DFT results

Compound  Case  Theory  Isotropic ¹¹B hyperfine coupling constant [MHz]  Axial part b of the boron-11 hyperfine tensor (where A∥ = a + 2b) [MHz]  ¹¹B nuclear quadrupole coupling eQV_zz/h [MHz]  ∫(ρ↑ − ρ↓) dV over the atom's Voronoi cell [electrons]
h-BN  B(N)–N(B) center, at the measured lattice, charge +1, spin 1/2, about Cs symmetry, nucleus: B with 3 N at 1.37 to 1.45 Å, 1.45 Å from the atom with the most spin  PBEsol on HSE06 geometries  -6.38  -1.32  3.40  0.016